Simulation summary

BaSr2Mg2As4 in C2/m / PET-OMat-S (machine-learned potential) / polycrystalline shear wave velocity: 2.380 km/s / θD from elastic constants: 258.4 K
SrMg2Pb2 in I4/mmm / r2SCAN meta-GGA (remark: doubtful) / average DOS within approximately ±0.2 eV of the Fermi level: 0.402 states/eV per atom
Y5Si2O12 in C2/m / DFT (PBEsol) (remark: without LO-TO splitting) / highest-frequency Γ mode without LO–TO splitting: 702 1/cm
tetragonal Fe2B in I4/mcm / HSE06 hybrid DFT / calculated Eg: 0.00 eV; vs experiment: band gap = 0 eV (a metal, no gap)